Calculated properties

According to r2SCAN+SOC, AuMg5 (P-62m) has a DOS near EF (about ±0.2 eV) of 0.250 states/eV per atom. According to rSCAN, Ga2NAs (R3m) has a DOS near EF (about ±0.2 eV) of 0.118 states/eV per atom. According to optB88-vdW, Cr3Si (Pm-3n) has a DOS near EF (about ±0.2 eV) of 0.710 states/eV per atom. At the HSE06 level, YPd2Ge2 (I4/mmm) (+0.5% uniaxial strain along [100]) shows a DOS near EF (about ±0.2 eV) of 0.362 states/eV per atom, an E(ε) − E(0) of 0.130 meV/atom and an axial stress under uniaxial loading (tensile positive) of 0.661 GPa. At the HISS level, NbV2Si (Ama2) shows a DOS near EF (about ±0.2 eV) of 0.782 states/eV per atom. At the WC level, Y2ZnNiB2N2 (P-4m2) shows a DOS near EF (about ±0.2 eV) of 0.345 states/eV per atom. According to BEEF-vdW, Al2Rh (Pmmm) (on the lattice of Al2Cu) (remark: doubtful: it relaxed to a cell whose proportions differ from the given one's by over 8%) has a DOS near EF (about ±0.2 eV) of 0.348 states/eV per atom. According to GGA-PBEsol, Bi2Sc2AlN5 (R3m) has a DOS near EF (about ±0.2 eV) of 0.154 states/eV per atom. At the BEEF-vdW level, RuNiCu2Al4 (Pmmm) shows a DOS near EF (about ±0.2 eV) of 0.363 states/eV per atom. At the LDA level, Ba2CaAu (P4/mmm) shows a DOS near EF (about ±0.2 eV) of 0.932 states/eV per atom, an average Fermi velocity of 3.267 10⁵ m/s, a direction-averaged Drude plasma frequency of 3.138 eV, an intraband plasma frequency ωp (E ∥ ab) of 3.384 eV, an intraband plasma energy for polarisation parallel to the c axis of 2.578 eV and a product of resistivity and electron mean free path, averaged over directions of 20.06 10⁻¹⁶ Ω m². According to HSE06, Zr2TiNiSi4 (Pm) has a DOS near EF (about ±0.2 eV) of 0.372 states/eV per atom. According to HSE06, SrNiCu2 (R3m) has a DOS near EF (about ±0.2 eV) of 0.344 states/eV per atom, an average Fermi velocity of 7.077 10⁵ m/s, an isotropic shear modulus μ (Hill approximation) of 24.89 GPa, an aggregate Young's modulus Y (VRH) of 65.35 GPa, an elastic tensor component C11 of 133.5 GPa and an elastic tensor component C12 of 52.26 GPa. According to rMS-RPBEl, Pd2AgZn (P4/mmm) has a DOS near EF (about ±0.2 eV) of 0.245 states/eV per atom. According to GGA-PBEsol, BaZnGe (P63/mmc) (on the lattice of CaZnGe) has a DOS near EF (about ±0.2 eV) of 0.210 states/eV per atom. According to LDA (VWN), SrZn4Si3 (P4/mmm) has a DOS near EF (about ±0.2 eV) of 0.232 states/eV per atom. According to r2SCAN-L, VGe (P213) has a DOS near EF (about ±0.2 eV) of 0.532 states/eV per atom. According to GGA-PBEsol, Cu5AuIn2 (I4/mmm) (on the lattice of Pd5AuIn2) has a DOS near EF (about ±0.2 eV) of 0.322 states/eV per atom. According to MS1, TaNb2N (Cmmm) has a DOS near EF (about ±0.2 eV) of 0.579 states/eV per atom and an average Fermi velocity of 4.052 10⁵ m/s. At the HISS level, AlBNP (Pmm2) (+2.4% uniaxial strain along [001]) shows a DOS near EF (about ±0.2 eV) of 0.146 states/eV per atom. At the HSE06 level, BaIrNiAs2 (I-4m2) shows a DOS near EF (about ±0.2 eV) of 0.553 states/eV per atom. According to r²SCAN, InRuAs (P-62m) has a DOS near EF (about ±0.2 eV) of 0.619 states/eV per atom. At the vdW-DF3-opt1 level, Ca2O5I (C2) shows a DOS near EF (about ±0.2 eV) of 0.305 states/eV per atom. At the GGA-PBEsol level, Ta3NbAsBi3 (Cm) shows a DOS near EF (about ±0.2 eV) of 0.327 states/eV per atom. At the GGA-PBEsol level, ScNbCr4 (F-43m) shows a DOS near EF (about ±0.2 eV) of 0.558 states/eV per atom, an isotropic shear modulus μ (Hill approximation) of 71.60 GPa, an aggregate Young's modulus Y (VRH) of 192.4 GPa, an elastic tensor component C11 of 289.6 GPa, an elastic tensor component C12 of 162.3 GPa and an elastic tensor component C44 of 77.46 GPa.